Simulation summary

| formula | case | theory | remark | r_min at 1000 eV [Å] | r_min at 3000 eV [Å] |
|---|---|---|---|---|---|
| isolated neutral He–F atom pair | lowest electronic state found, head-on collision, by centre-of-mass energy | scalar-relativistic Hartree-Fock | not checked against measurements | 0.1309 | 0.0605 |